Computed values

Q: What does r2SCAN+rVV10 shifted to the HSE06 gap give for YAuSnSe3 in Pnma?
A: The na(589 nm) is 4.42, the refractive index along the b axis at 589 nm is 4.01 and the refractive index at 589 nm for light polarized along c is 4.06.

Q: What does r2SCAN shifted to the HSE06 gap give for K₄CaUSi₄O₁₄ in P4̄n2?
A: The n(E ⊥ c) at 589 nm is 1.64 and the refractive index at 589 nm for light polarized along c is 1.66.

Task: estimate the r2SCAN shifted to the HSE06 gap result for Pb₁₀O₄(BO₃)₃I₃ in Cc.
Answer: na(589 nm) 2.28, refractive index at 589 nm normal to the ab plane 2.34 and refractive index along the b axis at 589 nm 2.35

Q: What does r2SCAN shifted to the HSE06 gap give for sodium triniobate (NaNb₃O₈) in Ibam?
A: The na(589 nm) is 2.39, the refractive index along the b axis at 589 nm is 2.40 and the refractive index at 589 nm for light polarized along c is 2.31.

Q: What does r2SCAN shifted to the HSE06 gap give for Mg₁₄CdZnO₁₆ in Pmmm?
A: The na(589 nm) is 1.77, the refractive index along the b axis at 589 nm is 1.76 and the refractive index at 589 nm for light polarized along c is 1.75.

Task: estimate the r2SCAN shifted to the HSE06 gap result for AgFe₂S₃ in P2₁/c.
Answer: refractive index along the b axis at 589 nm 3.14, RI at 589 nm (60° from the c axis) 3.34 and refractive index at 589 nm for light polarized at 29° to a 3.39

Q: What does r2SCAN shifted to the HSE06 gap give for Ge₇Si₉ in P1?
A: The refractive index approximately perpendicular to (001) at a wavelength of 589 nm is 4.09, the refractive index at 589 nm in a direction 7° from the b axis is 4.09 and the na(589 nm) is 4.12.

Task: estimate the r2SCAN+U shifted to the HSE06 gap result for ZnNiPuO₆ in C2/c.
Answer: RI at 589 nm (18° from the c axis) 2.68, refractive index at 589 nm for light polarized at 19° to a 2.98 and refractive index along the b axis at 589 nm 3.25